DFT results

Compound & Symmetry & System & Theory & Result \\
\hline
BaSr$_{2}$Ga$_{2}$Al$_{3}$ & P6$_{3}$/mmc & - & r2SCAN+D3(BJ)-ATM & density of states within about 0.4 eV of the Fermi level 0.376 states/eV per atom \\
In$_{6}$HgTe$_{4}$ (110) & P$\bar{1}$ & 8.1 Å film & MS-PBEl & electron affinity 3.90 eV \\
TaNiGe (001) & Pnma & 7.1 Å film & r2SCAN+rVV10 & density of states within about 0.2 eV of the Fermi level 0.822 states/eV per atom \\
Bi$_{2}$SSe$_{2}$ & C2/m & - & r2SCAN+D3(BJ) & bulk modulus 34 GPa \\